First-principles data

SrGe4O9 (space group P321) by r2SCAN -> E_f -2.1 eV/atom
Cd5Te4Se (space group P3m1) by r²SCAN+rVV10 -> E_f -0.5 eV/atom
ScPd2In4 (space group P4/mmm) by r2SCAN -> E_f -0.6 eV/atom
Cu2InAlSe2S2 (space group C2) by r2SCAN -> E_f -0.7 eV/atom
B-type dysprosia by r²SCAN0 -> E_f -3.9 eV/atom [measured: Dy2O3 (C-type, Ia-3): formation enthalpy -1863 kJ/mol (298.15 K)]
Sc4SbTe3 (space group I4/mmm) by vdW-DF3-opt2 -> E_f -1.1 eV/atom
NaBaY(BO3)2 (space group R-3) by r2SCAN -> E_f -3.0 eV/atom
face-centered cubic iridium by r2SCAN -> E_f 0.0 eV/atom
CaMg2Cu9 (space group P63/mmc) by r2SCAN -> E_f -0.1 eV/atom
CuScS2 (space group P3m1) by r²SCANh -> E_f -1.5 eV/atom
Y5HfN4 (space group C2/m) by r2SCAN -> E_f -1.5 eV/atom
Mg2ZnP2 (space group P3m1) by r²SCAN+rVV10 -> E_f -0.6 eV/atom
Rb2SiAs2 (space group Ibam) by HSE06 -> E_f -0.5 eV/atom
CdIn4Sb4S (space group I-4) by r²SCAN+rVV10 -> E_f -0.2 eV/atom
In5Bi2Te (space group Cm) by r²SCAN+rVV10 -> E_f -0.1 eV/atom
LiAuBi (space group F-43m) by r2SCAN -> E_f -0.4 eV/atom